With binary-encounter-Bethe (BEB) theory on G0W0 levels//ωB97X-D3(BJ), we obtain for gaseous SiMe3(NH2) (name: aminotrimethylsilane) (remark: not checked against measurements) an E(σ_max) for electron-impact ionization of 70 eV.
Calculations on gaseous Se(SiH3)Cl (name: chloro(silyl)selenium) with binary-encounter-Bethe (BEB) theory on G0W0 levels//ωB97X-D3(BJ) (remark: not checked against measurements) yield an E(σ_max) for electron-impact ionization of 60 eV.
Calculations on gaseous Te(OiPr)2 (name: diisopropoxotellurium) with binary-encounter-Bethe (BEB) theory on G0W0 levels//ωB97X-D3(BJ) (remark: not checked against measurements) yield an E(σ_max) for electron-impact ionization of 72 eV.
Calculations on gaseous BH3(OMe2) (name: (dimethyl ether)trihydridoboron) with binary-encounter-Bethe (BEB) theory on G0W0 levels//ωB97X-D3(BJ) (remark: not checked against measurements) yield an E(σ_max) for electron-impact ionization of 75 eV.
With binary-encounter-Bethe (BEB) theory on G0W0 levels//ωB97X-D3(BJ), we obtain for gaseous SiH(NH2) (name: amidohydridosilicon) (remark: not checked against measurements) an E(σ_max) for electron-impact ionization of 61 eV.
Calculations on gaseous MgCl(SH) (name: chloro(sulfanyl)magnesium) with binary-encounter-Bethe (BEB) theory on G0W0 levels//ωB97X-D3(BJ) (remark: not checked against measurements) yield an E(σ_max) for electron-impact ionization of 59 eV.
Calculations on gaseous ZnCl(acac) (name: (acetylacetonato)chlorozinc) with binary-encounter-Bethe (BEB) theory on G0W0 levels//ωB97X-D3(BJ) (remark: not checked against measurements) yield an E(σ_max) for electron-impact ionization of 84 eV.
Calculations on gaseous As(NH2)(OtBu)2 (name: aminobis(tert-butoxy)arsine) with binary-encounter-Bethe (BEB) theory on Hartree-Fock orbitals with an ωB97M-V threshold (remark: not checked against measurements) yield an E(σ_max) for electron-impact ionization of 79 eV.